compound  space group  theory  remark  magnetization M [Bohr magnetons per atom]
B₈Ti₅Zn  P6̄m2, hexagonal  r2SCAN meta-GGA  -  0.0
CuTaVO$_{6}$  #14  r2SCAN meta-GGA  -  0.0
Cs2PbSi  P-42c  HSE06 hybrid DFT  -  0.0
LiCoO2  Fd-3m  r2SCAN meta-GGA  -  0.0
ZrW$_{2}$N$_{4}$  #9  r2SCAN meta-GGA  -  0.0
Ti4SnC3  P63/mmc  GGA-PBEsol  -  0.0
CsScO(CO$_{3}$)  #189  r²SCAN+rVV10  -  0.0
InGaSe3S2  Cc  r²SCAN+rVV10  -  0.0
Rh3Sn2Bi  P-62m  r2SCAN meta-GGA  -  0.0
beta-TeO2  Pbca  r2SCAN meta-GGA  -  0.0
K$_{7}$Pd$_{6}$Se$_{12}$I  #160  r2SCAN meta-GGA  -  0.0
CdInGaGeN$_{4}$  #1  r2SCAN meta-GGA  -  0.0
GdBiFe$_{2}$O$_{6}$  #26  r2SCAN meta-GGA  the magnetic order is undecided  0.0
ordered BeTe$_{0.5}$Se$_{0.5}$  #115  HSEsol  -  0.0
MgAl2SnAs4  I-4  r²SCAN+rVV10  -  0.0
Al3SiP2ON7  Pm  r2SCAN meta-GGA  -  0.0
La$_{3}$BiO$_{2}$Se  #160  r²SCAN+rVV10  -  0.0
Ca2Mg2N  R-3m  vdW-DF3-opt2  -  0.0
NdWN$_{3}$  #33  r2SCAN meta-GGA  4f moments left out  0.0
LuBO$_{3}$ (lutetium borate)  #63  r2SCAN meta-GGA  -  0.0
BeSnO3  Cmcm  r2SCAN meta-GGA  -  0.0
Li$_{2}$RuSi$_{3}$  #194  r2SCAN meta-GGA  -  0.0
TlBiTe$_{2}$ (thallium bismuth telluride)  #160  HSE06+D3  -  0.0
TlGa$_{2}$I$_{3}$  #11  r²SCAN+rVV10  -  0.0